Task: estimate the r²SCAN result for Mg on Al's site at the antiphase boundary on (110) in NiAl in Pm-3m (with a shift of 1/2[1-11], after sliding sideways from the ideal structure).
Answer: Bader charge of Mg (on the site nearest the fault plane) 1.58 e, distance from Mg to its nearest atom (on the site nearest the fault plane) 2.532 Å, Bader charge of Mg (far from the fault) 1.60 e, distance from Mg to its nearest atom (far from the fault) 2.546 Å and relaxation volume (far from the fault) 3.2 Å³

Task: estimate the RPBE//r2SCAN+rVV10 result for the removal of one surface atom as NH3(g) on AlN(10-10), with one OH on each top Al and one H on each top N, after adsorbing 6.5 HF per nm² (0.93 nm² cell) (remark: not checked against measurements; a rebuilt layer, which a real surface needn't reach; an upper bound; the starting surface has a lower form).
Answer: removal energy (at the easiest site found, with any ligands taken from the surface) 0.15 eV

Q: What does r²SCAN give for hexagonal La2O3 in P-3m1?
A: The top of the phonon bands (120-site supercell, without LO-TO splitting) is 552 cm-1.

Q: What does GGA-PBEsol give for ScAu2 in I4/mmm?
A: The lattice constant a is 3.510 Å and the lattice constant c is 8.688 Å.
Experiment gives ScAu2 (I4/mmm) a = 3.508, c = 8.725 Å (MoSi2 type).

Task: estimate the optB88-vdW on rev-vdW-DF2 geometries result for an ordered monolayer of the phosphonic acid C7H9O3P (R-PO(OH)2 → RPO3H* + H*, R = benzyl, H* on a surface anion) on clean Cu₂O(111) surface (coverage 3.23 molecules nm⁻², 1 per surface cell) (remark: this kind of calculation missed its lab check; such changes were mostly too negative; a non-stoichiometric surface may be more stable; includes a rearrangement of the surface).
Answer: change in work function on coating (the step in the vacuum level, with no band bending) -1.00 eV

Q: What does HSE06 give for wurtzite-type GaN with scandium on 25% of the cation sites, filling adjoining basal planes sequentially (variable-cell relaxation to zero stress, Ga₃₆Sc₁₂N₄₈ supercell, single-domain state) (remark: the same calculation in r2SCAN+rVV10 missed its lab check)?
A: The piezoelectric constant d33 is 3.6 pm/V, the piezoelectric constant d31 is -1.6 pm/V, the piezoelectric constant d15 is -6.5 pm/V and the piezoelectric constant d33,f of a clamped film (along c) is 2.48 pm/V.

Q: What does HSE06 give for a Co interstitial in diamond cubic silicon (global-minimum configuration found for each charge state) (remark: the spin is unsure)?
A: The transition level above valence band (+1/0) is 1.10 eV, the pressure coefficient of the transition level's height above the valence band (+1/0) is 9 meV/GPa and the pressure coefficient of the transition level's depth below the conduction band (+1/0) is -26 meV/GPa.
In experiments on Si (Fd-3m), the defect level above the valence band is 0.31 eV (for Co, donor, assigned to interstitial Co, site assignment unconfirmed).

Task: estimate the r2SCAN+rVV10 result for Ti5 cluster adsorbed on clean TiC(100) (lowest-energy structure found, unreacted with the surface) (remark: this method missed its lab check; rests on an intact structure that is metastable against reacting with the surface).
Answer: binding energy per atom against isolated adatoms (positive if bound) 0.40 eV, energy to detach one atom as an isolated adatom 0.60 eV, energy per atom relative to the bulk metal 0.69 eV, binding energy per atom against free atoms (positive if bound) 4.18 eV and energy to split into adsorbed clusters of 3 and 2 atoms 0.91 eV

Q: What does r2SCAN with semicore states give for an In atom (bonded to 6 O at 2.12 to 2.35 Å) in amorphous 5:1:3 indium-gallium-zinc oxide (defect-free, melt-quenched sample 1) (remark: such values missed their lab check, which had only other elements; a learned potential made the glass)?
A: The quadrupole coupling C_Q of ¹¹⁵In is -166 MHz.

Q: What does GGA-PBEsol give for vacancy-compensated Zn-doped wurtzite GaN (Zn on 6.25% of cation sites, vacancies on 2.08% of N sites) (stress-free, Ga₄₅Zn₃N₄₇ SQS supercell, one configuration, monodomain) (remark: not checked against measurements)?
A: The piezoelectric constant e33 is 0.78 C/m², the piezoelectric constant e31 is -0.41 C/m², the piezoelectric constant e15 is -0.29 C/m² and the piezoelectric constant e31,f of a clamped film is -0.60 C/m².

Task: estimate the rev-vdW-DF2 result for a single Ni adatom on bare TiN(111), ending in Ti (remark: the same calculation in r2SCAN+rVV10 missed its lab check on barriers; the program warned about an electronic state).
Answer: hopping diffusion barrier in the easiest direction 0.165 eV

Task: estimate the PBEsol on r2SCAN geometries result for Nb_Ta at the unstable stacking fault along the 1/2[1-11] slip path on (110) in tantalum in Im-3m (remark: not checked against measurements).
Answer: segregation energy (on the site nearest the fault plane, negative if bound) -0.005 eV

Q: What does r2SCAN ΔSCF give for a C-on-S substitution paired with a C-on-S substitution in tungstenite (tungsten disulfide) in P6₃/mmc (2H polytype, at the measured lattice, charge -2, atom: C with 1 C at 1.74 Å and 3 W at 2.03 Å, part of the defect) (remark: such values missed their lab check)?
A: The core-level C 1s binding-energy shift (relative to C on S's site at charge -2) is 0.87 eV, the initial-state part of the C 1s shift (relative to C on S's site at charge -2) is 0.54 eV and the final-state (screening) part of the C 1s shift (relative to C on S's site at charge -2) is 0.33 eV.

Q: What does PBE0-D3(BJ) on r2SCAN+rVV10 geometries give for one H2 molecule in amorphous HfO2 (remark: not checked against measurements; a learned potential made the glass; for the intact gas, which may also react with the glass)?
A: The solution energy at the lowest site (from the free gas, negative if bound, median over 5 cells) is 0.13 eV.

Q: What does HSE06-D3(BJ)//r2SCAN+rVV10 give for the reaction Al* + 3 F* + 2 Si(CH3)3(OCH3)(g) → Al vacancy + AlF(OCH3)2(g) + 2 SiF(CH3)3(g) at a top Al atom (originally bonded to 3 O and 3 F) on fluorinated α-Al2O3(0001), with 15.3 F per nm² (1.37 nm² cell) (remark: r2SCAN+rVV10 missed its lab check on which materials etch)?
A: The overall reaction energy per atom removed is 4.54 eV.

Q: What does B2GP-PLYP-D3(BJ)//ωB97X-D3(BJ) give for electron-impact cracking of W(CO)₄(PH₃) gas to W(CO)₃(PH₃)⁺ + CO + 2e⁻ (remark: not checked against measurements)?
A: The thermochemical threshold energy at 0 K is 9.70 eV.

Task: estimate the r²SCAN result for an O atom (bonded to 3 Ga at 1.86 to 1.93 Å) in amorphous 1:3:2 indium-gallium-zinc oxide (defect-free, melt-quenched sample 5) (remark: such values missed their lab check; a learned potential made the glass).
Answer: quadrupole coupling C_Q of ¹⁷O 5.74 MHz and field-gradient asymmetry η 0.06

Task: estimate the RPBE ΔSCF on r2SCAN+rVV10 geometries result for a Si atom (in H4NSi3; bonded to H and N, and to O and Ir of the surface) of reacted trisilylamine (split into H4NSi3 (on Ir and O) and 5 × H (on Ir)) on Ir(111)-(2×2) with 0.25 ML of O in fcc sites (surface concentration Γ = 0.98 nm⁻²) (remark: its lab check passed, but had no case like this; other products may be lower).
Answer: core-level Si 2p3/2 binding energy (from the Fermi level, calibrated to one measured line) 100.38 eV

Task: estimate the r²SCAN result for rhodium aluminide in Pm-3m (under (112)[-1-11] shear, all other stress components relaxed).
Answer: strain normal to the plane (at 1.4% shear strain) 0.0 %, strain normal to the plane (at 3.5% shear strain) 0.3 %, strain normal to the plane (at 7% shear strain) 1.1 %, strain normal to the plane (at 10.5% shear strain) 1.9 %, strain normal to the plane (at 14% shear strain) 2.5 % and strain normal to the plane (at 17.5% shear strain) 3.1 %

Task: estimate the CCSD(T)//ωB97X-D3(BJ) result for the ionizing collision of an electron with a free TiClI molecule producing TiCl + I⁺ + 2e (remark: not checked against measurements; includes a large, rough spin-orbit shift).
Answer: thermochemical threshold energy at 0 K 13.94 eV

Q: What does PBE0-D3(BJ) give for gaseous BiEt3?
A: The Bi-C distance (centre to ligand) is 2.264 Å, the intrinsic atomic orbital charge on the central Bi is 0.65 e and the Bader charge on the central Bi is 0.89 e.

Task: estimate the transition-state theory with Eckart tunneling on r2SCAN-D4//ωB97X-D3(BJ) result for the gas-phase ligand-exchange reaction IrF₆ + Zn(C₂H₅)₂ → Ir(C₂H₅)F₅ + Zn(C₂H₅)F (remark: not checked against measurements; in ωB97M-V at 300 °C it's limited by collisions, so only an upper bound; one step's saddle wasn't found in DFT; overstated, as the saddle lies below the reactants; the pair may be trapped as a complex; strong spin-orbit coupling is left out).
Answer: log10 of the rate constant in cm³ molecule⁻¹ s⁻¹ (100 °C, high-pressure limit) -9.6, log10 of the rate constant in cm³ molecule⁻¹ s⁻¹ (200 °C, high-pressure limit) -9.6, log10 of the rate constant in cm³ molecule⁻¹ s⁻¹ (300 °C, high-pressure limit) -9.5 and log10 of the rate constant in cm³ molecule⁻¹ s⁻¹ (400 °C, high-pressure limit) -9.5

Task: estimate the HSE06 result for a vacancy of Si in HfSiO4 in I41/amd (charge +1, spin 3/2, about Cs symmetry, nucleus: Si with 4 O at 1.63 Å, 3.69 Å from the atom with the most spin) (remark: this charge is never the stable one; a lower, rearranged state exists; the state is in doubt; the ground state is unsure; the isotropic part lacks core polarization).
Answer: principal ²⁹Si hyperfine value (smallest in size) -6.82 MHz, principal ²⁹Si hyperfine value (middle in size) -6.86 MHz and principal ²⁹Si hyperfine value (largest in size) -9.78 MHz

Q: What does PBEsol ΔSCF on HSE06 geometries give for a Ga atom (bonded to 4 O at 1.83 to 1.95 Å; at the interface) in a stack of a-Al₂O₃/a-InGaZn₄O₇ stack (remark: atoms' shifts narrowly missed their lab check; one small model of the interface)?
A: The core-level Ga 2p binding-energy shift (relative to the mean line inside the amorphous InGaZn4O7) is 0.90 eV, the initial-state part of the Ga 2p shift (relative to the mean line inside the amorphous InGaZn4O7) is 0.72 eV and the final-state (screening) part of the Ga 2p shift (relative to the mean line inside the amorphous InGaZn4O7) is 0.18 eV.